First-principles data

| crystal | symmetry | case | method | remark | result | experimental value |
|---|---|---|---|---|---|---|
| Ti | Fm-3m | (110) surface, 11.5 Å film | MEAM (force field) | - | surface energy γ 2.27 J/m2 | Ti (phase not stated): mean surface energy = 1.69 J/m² (at melting point) |
| TaNiSi | F-43m | (110) facet, 7.9 Å film | DFT (PBE) | doubtful: it includes the strain energy of another functional's geometry | surface energy γ 1.77 J/m2 | - |
| Ga2PAs | Cm | - | PET-MAD-S 1.6 (machine-learned potential) | - | volume 21.5 Å³ per atom | - |
| Cs4Br3Cl | Im-3m | - | DFT (PBEsol) | - | volumetric mass density 4.511 g/cc; average distance from each atom to its closest neighbor 3.640 Å; lattice constant a 8.406 Å; mean interatomic distance between chlorine and its 8 nearest neighbouring atoms 3.640 Å; mean interatomic distance between bromine and its 8 nearest neighbouring atoms 3.640 Å | - |
| Sr2CrO4Cl | Pbcm | Te dopant on a Cl site, 1 in 4 | DFT (PBEsol) | - | cell spin magnetic moment 3 μB; max. atomic spin moment m_s 0.593 μB | - |
| HfZrGeSiO8 | I-4 | - | r2SCAN+rVV10 | doubtful | hole eff. mass (directional harmonic avg.) 1.496 m_0 | - |
| RuC2 | Pmmn | (100) facet, 3.8 Å film | r2SCAN+rVV10 | - | DOS within ~0.2 eV of E_F 0.794 states/eV per atom | - |
| D03 Mn3Si | - | (110) facet, 7.9 Å film | RPBE | doubtful | DOS within ~0.2 eV of E_F 0.933 states/eV per atom; max. atomic spin moment m_s 2.048 μB | - |
| cubic AlSb | - | (110) facet, 6.6 Å film | DFT (PBE) | - | ionization potential 4.89 eV | ionisation energy = 5.22 eV (single crystal, (110) face, 2e+17 carriers per cm³, 300 K, p-type, photoemission threshold) |
| In3GaTeSe3 | P3m1 | S dopant on a Se site (site 3 of 3), 1 in 12 | HSE06@PBE | - | calculated widest gap in the density of states around E_F 0.891 eV; calculated energy gap between occupied and unoccupied states 0.891 eV | - |
| PbBrI | R3m | sheet, 1 layer | DFT-LDA | doubtful | E_vac − E_CBM 3.89 eV | - |
| Sn2PtS4Se2 | - | P dopant on a Se site in a sheet, 1 in 6 | HSE06 hybrid DFT | - | E_vac − E_CBM 5.46 eV | - |
| Ce2NiSi3 | P-6m2 | - | MACE-MPA-0 (machine-learned potential) | - | ΔH_f -0.73 eV/atom | - |
| GeSiO4 | P21 | (100) facet, 4.4 Å film | RPBE | - | E_vac − E_CBM 3.53 eV | - |
| t-HfO2 | - | (100) facet, 8.9 Å film | DFT (PBEsol) | doubtful | average distance from each atom to its closest neighbor 2.058 Å; minimum interatomic distance 2.012 Å | - |
| LaRu2As2 | I4/mmm | neutral interstitial Ru, 25-atom cell, from the pure elements | DFT (PBE) | doubtful: it includes the strain energy of another functional's geometry | defect formation energy 2.56 eV | - |
| KHS | P21/m | (010) surface, 9.7 Å film | DFT (PBEsol) | - | vertical distance between the film's topmost and bottommost nuclei 8.421 Å; minimum interatomic distance 1.362 Å | - |
| Cu2NF | P-4m2 | neutral N-site vacancy, 32-atom cell, from the pure elements | DFT (PBE) | - | defect formation energy -1.56 eV | - |
| In7PAs6 | R3 | Pb dopant on an In site (site 1 of 3), 1 in 14 | r2SCAN+rVV10 | doubtful: it includes the strain energy of another functional's geometry | ΔE_sub 1.47 eV | - |
| AlB2-type MgB2 | P6/mmm | (11-20) facet, 7.6 Å film | vdW-DF-cx | doubtful: it includes the strain energy of another functional's geometry | surface energy γ 3.00 J/m2 | - |
| 2H-PbI2 | P-3m1 | sheet, 1 layer | r2SCAN+D3(BJ) | - | hole eff. mass (directional harmonic avg.) 1.205 m_0 | - |
| SnSi5 | P3m1 | - | PBE0 | doubtful: the step to a band edge, which was taken from another method's bands, may not hold here | calculated lowest direct band-gap energy E_dir 1.579 eV | - |
| malayaite (CaSnSiO5) | - | Ga dopant on a Si site, 1 in 4 | RPBE | - | cell spin magnetic moment 1 μB; max. atomic spin moment m_s 0.175 μB | - |
| Hf3As2S3 | P-62m | - | PET-OMAD-S (machine-learned potential) | - | volume 19.8 Å³ per atom | - |
| PbCdSeTe | R3m | neutral Cd vacancy, 28-atom cell, from the pure elements | DFT (PBEsol) | doubtful | defect formation energy 1.45 eV | - |
| rock-salt PbSe | Fm-3m | (110) facet, 14.9 Å film | RPBE | doubtful: it includes the strain energy of another functional's geometry | surface energy γ 0.25 J/m2 | - |
| Hg2STe | R3m | As substituting for Te, 1 in 7 | r2SCAN meta-GGA | - | lattice constant a 4.383 Å; unit cell dimension c 21.76 Å; mean dopant–neighbour distance over the 4 closest atoms 2.558 Å; per-atom volume change ΔV/V_0 -1.939 % | - |
| Cd2ZnTe3 | I-4m2 | Mn substituting for Zn, 1 in 5 | DFT (PBEsol) | doubtful | ΔE_sub 0.87 eV | - |
| AgSn2 | Fm-3m | In dopant on a Sn site, 1 in 16 | PBE+rVV10L | doubtful | DOS within ~0.4 eV of E_F 0.485 states/eV per atom | - |
| SnPb2SeTe2 | P-3m1 | (11-20) facet, 4.4 Å film | r2SCAN meta-GGA | - | average distance from each atom to its closest neighbor 2.887 Å; vertical distance between the film's topmost and bottommost nuclei 2.075 Å; minimum interatomic distance 2.838 Å | - |
| Co2NiSi6 | Immm | - | MACE-MPA-0 (machine-learned potential) | - | volume 13.1 Å³ per atom | - |
| WP | - | (11-20) film, about 10 Å thick | DFT (PBEsol) | - | lattice constant a 3.193 Å; b-axis length 5.559 Å; average distance from each atom to its closest neighbor 2.420 Å; thickness between the outermost atoms 8.476 Å | - |